Computed values

Crystal	Symmetry	Method	DOS(E$_F$) [per eV per atom]
tetragonal MnCu$_3$Se$_4$	I$\bar{4}$2m	r2SCAN meta-GGA	0.68
monoclinic Ta$_4$CN	C2/m	r2SCAN meta-GGA	0.38
monoclinic Mn$_3$O$_{10}$Se$_3$	C2/m	r2SCAN+U	0.050
K3Ce2PaS6	C2/m	r2SCAN+rVV10	0.54
hexagonal Mg$_6$ScLa$_2$	P6/mmm	r2SCAN meta-GGA	0.89
Ta3Nb4Co6	R-3m	r2SCAN meta-GGA	0.89
trigonal Ir$_2$SrBa$_3$O$_9$	P$\bar{3}$m1	r2SCAN meta-GGA	0.16
orthorhombic Co$_3$YLa	Cmcm	r2SCAN meta-GGA	0.38
Sc6PdSb2	P-62m	r2SCAN meta-GGA	0.72
Ta2V3Al	R-3m	r2SCAN meta-GGA	0.94
Pd2RhSe6	C2/m	r2SCAN+rVV10	0.25
monoclinic La$_4$SbAsSe$_2$	P2/m	r2SCAN+rVV10	0.40